Computed values

formula	system	functional	remark	energy measured from that of the polar configuration [meV per 5-atom cell]
single quintuple layer of GaInTe3 in the α-In2Se3 type with Te-Ga-Te-In-Te atomic sheets from the bottom	AbBaC polar variant, separately relaxed lattice constant, reference polar form with tetrahedral metal at the bottom	r2SCAN	not checked against measurements; the gap closes away from the polar form, so it's sensitive to the k-mesh	9.22
an α-In2Se3-type monolayer of In2SeTe2 (Se-In-Te-In-Te from the bottom)	the polar form is the one with its fourfold metal below, in a form with sixfold metals and the middle anion off-centre, on the polar form's lattice	PBEsol	not checked against measurements; rough, as the gap is nearly or fully closed; the gap closes away from the polar form, so it's sensitive to the k-mesh	-24.24
an α-In2Se3-type monolayer of Al2SSe2 (S-Al-Se-Al-Se from the bottom)	the polar form is the one with its fourfold metal below, in a form with sixfold metals and the middle anion centred (AbCaB), on the polar form's lattice	PBEsol	not checked against measurements	59.07
α-In2Se3-type AlInSeTe2 monolayer, atomic planes Te/Al/Se/In/Te from bottom to top	reference: polar form with bottom tetrahedral metal, AbCaB configuration with both cations octahedral and the middle anion centred, at its own equilibrium lattice constant	r2SCAN	not checked against measurements	609.49
single quintuple layer of GaInSe3 in the α-In2Se3 type with Se-Ga-Se-In-Se atomic sheets from the bottom	relative to the polar form with its fourfold metal at the bottom, polarity-reversed form, own relaxed lattice	r2SCAN	not checked against measurements	459.86